Simulation summary

At the B3LYP-D4/C-PCM level, the first intermediate in the aqueous cleavage of the Si-B bond of Si(OH)3-BH3⁻ (a cluster model of boron-doped silicon) by F⁻ (3 further explicit waters, etchant at 1 mol/L, dissociative path; at this point: with the bond whole) (remark: continuum solvation is poor at so high a charge) shows a length of the Si–B bond to the leaving group of 2.557 Å.